At the vdW-DF-C09 level, the (11-20) surface of KOsF6 (R-3) (7.5 Å film) shows a highest spin moment of any atom of 1.960 μB.